DFT results

formula	space group	case	method	remark	bond length d of the most stretched Ge–Ge pair at a shear strain of 0% [Å]	bond length d of the most stretched Ge–Ge pair at a shear strain of 1.4% [Å]	bond length d of the most stretched Ge–Ge pair at a shear strain of 3.5% [Å]	bond length d of the most stretched Ge–Ge pair at a shear strain of 7% [Å]	bond length d of the most stretched Ge–Ge pair at a shear strain of 10.5% [Å]	bond length d of the most stretched Ge–Ge pair at a shear strain of 14% [Å]
Ge (germanium)	Fd-3m	ordered substitutional alloy with O occupying 1/16 of the Ge sites, neutral Imm2 Ge15O cell, (111)[11-2] shear, other stress components relaxed	DFT (r2SCAN)	the cell distorts with no load, and only one orientation of that was followed	2.599	2.607	2.618	2.637	2.656	2.676